Simulation summary

formula  symmetry  functional  remark  result  expt.
Cs₂NaHoI₆  I4/m  r²SCAN+rVV10  4f moments left out  magnetic moment 0.00 μB per atom  -
Nd₂MgSiO₆  P2₁/c  PBE  -  E_f -3.06 eV atom⁻¹  -
WFe₃B₂  P6/mmm  PBE  -  V/N 9.7 Å3/atom  -
LuB  Fm-3m  r2SCAN  -  E_f 0.18 eV atom⁻¹  -
YCo₂Ni₃Si₃  Cmcm  r2SCAN  -  calculated electronic band gap 0.00 eV  -
TlOs(PO₄)₂  P3̄  HSE06  -  calculated minimum direct band gap 2.45 eV; mass density 5.34 g/cc  -
scacchite (MnCl₂)  -  r²SCAN+U  -  calculated minimum direct band gap 4.55 eV  -
AlO(OH)  Pmn21  a switching path (energies and Berry phases in r²SCAN)  -  ideal polarisation reversal field 22.4 MV/cm  -
MnAs₂O₄  P4₂/mbc  r²SCAN+U  -  E_f -1.57 eV atom⁻¹  -
BaSr2Cu3P3  P-62m  HSE06  -  calculated electronic band gap 0.15 eV  -
Y₂RhSi₃  P6/mmm  PBE  -  mass density 5.26 g/cc; energy relative to competing phases 6 meV atom⁻¹; atomization energy per atom 5.57 eV atom⁻¹; DOS(EF) 0.37 per eV per atom  -
CaCo₂BeB₂  Cmmm  r2SCAN  -  E_f -0.09 eV atom⁻¹  -
Tl4Cu2Fe4O9  P-1  r2SCAN  -  calculated electronic band gap 1.76 eV  -
Mn₃Nb₆O₁₁  P3̄m1  r²SCAN+U  -  mass density 6.08 g/cc; energy relative to competing phases -45 meV atom⁻¹  -
Li4Ba3As4  Immm  PBE  -  V/N 24.5 Å3/atom  -
MnFeScO₄  P4̄m2  r2SCAN  -  maximum magnetic moment on an individual atom 3.89 Bohr magnetons; μ0M 0.00 T; ferromagnetic stabilization energy relative to the lowest competing magnetic order -351 meV per magnetic atom  -
MoOCl2  C2/m  r²SCAN+rVV10  -  calculated electronic band gap 0.00 eV  -
SrPt₂Al₃  P6/mmm  r2SCAN  -  calculated electronic band gap 0.00 eV  -
VNi₆Be  P4/mmm  r2SCAN  -  mass density 8.31 g/cc; energy relative to competing phases 12 meV atom⁻¹; atomization energy per atom 4.76 eV atom⁻¹; DOS(EF) 0.54 per eV per atom  -
KTlMnCl6  I-4  r²SCAN+U  -  maximum magnetic moment on an individual atom 4.43 Bohr magnetons; μ0M 0.00 T; ferromagnetic stabilization energy relative to the lowest competing magnetic order -27.8 meV per magnetic atom  -
NbReCl₆  Fm3̄m  r2SCAN  -  V/N 28.6 Å3/atom  -
V₄SnTe  I4mm  r2SCAN  -  mass density 6.81 g/cc; energy relative to competing phases 136 meV atom⁻¹; atomization energy per atom 4.21 eV atom⁻¹; DOS(EF) 0.43 per eV per atom  -
VF₃  Pnma  r²SCAN+U+rVV10  -  magnetic moment 0.50 μB per atom  -
KTl2MoF6  Fm-3m  r²SCAN+U  -  mass density 5.89 g/cc; energy relative to competing phases 9 meV atom⁻¹  density 6 g/cm³ (elpasolite, powder)
LiFeF₄  I4₁md  r²SCAN+rVV10  -  magnetic moment 0.00 μB per atom  -
Ca5Rh9B2Bi2  P-6m2  r2SCAN  -  calculated electronic band gap 0.00 eV  -
Fe2O2Cl  C2/m  r²SCAN+U  -  mass density 4.13 g/cc; energy relative to competing phases 120 meV atom⁻¹  -
RbSrBi  P6̄2m  r²SCAN+rVV10  -  bulk modulus 20 GPa  -
CsGdS2  R-3m  r2SCAN  -  magnetic moment 0.00 μB per atom  -
Ti₂Be₂CN₂  R3̄m  r2SCAN  -  E_f -1.23 eV atom⁻¹  -
LiBePO4  Cc  HSE06  -  calculated electronic band gap 8.03 eV  -
Nb2Mo2O11  R-3m  HSE06  -  calculated minimum direct band gap 3.53 eV  -